formula	symmetry	system	method	remark	maximum power factor divided by relaxation time at 300 K [×10¹⁰ W/(m K² s)]	maximum power factor divided by relaxation time at 600 K [×10¹⁰ W/(m K² s)]	maximum power factor divided by relaxation time at 900 K [×10¹⁰ W/(m K² s)]
Pd5SnSi	P4/mmm	holes	r2SCAN + SOC	The undoped crystal's own electrons and holes change the coefficient by 10 μV/K or more up to 10²⁰ per cm³ at 300 K, up to 10²¹ at 600 K and up to 10²¹ at 900 K, and the second set's often at heavier doping and lower temperature too. Those values hang on the overlap, and on giving electrons and holes the same relaxation time	1.6	5.3	9.2